First-principles data

Crystal & Case & Method & Remark & Result \\
\hline
amorphous-phase GeSe & reaction Ge-Ge + HF → Ge-F + H-Ge of one molecule with one Ge-Ge bond, at one 2.5 Å bond picked for a low product, with the attacked Ge bonded to 3 Se and 1 Ge, and the leaving Ge to 4 Ge at angles of 82°, 107° and 112° to the bond, at the transition state & r2SCAN+rVV10 & a learned potential made the glass & magnitude of the imaginary frequency with all other glass atoms fixed 433 cm-1; distance between the attacked and leaving Ge atoms 2.98 Å; r(Ge_attacked–F_molecule) 2.05 Å; r(F_mol···H_transferred) 1.08 Å; internuclear distance r from the migrating H to the leaving-group Ge 1.90 Å \\
amorphous SiO2 of ordinary density, built by bond switching & reaction Si-O + H2 → Si-H + H-O of one molecule with one Si-O bond, at one 1.62 Å bond picked for a low transition state, with the attacked Si bonded to 4 O, and the leaving O to 2 Si at an angle of 122° to the bond, at the transition state & r2SCAN+rVV10 & the glass is a bond-switching model; the attacked bond doesn't fully break & magnitude of the imaginary frequency with all other glass atoms fixed 1298 cm-1; Si···O separation of the attacked centre and the leaving atom 1.78 Å; distance from the molecule-derived attacking H to the attacked Si site 1.68 Å; H···H distance (attacking atom of the molecule to transferred atom) 1.14 Å; internuclear distance r from the migrating H to the leaving-group O 1.15 Å \\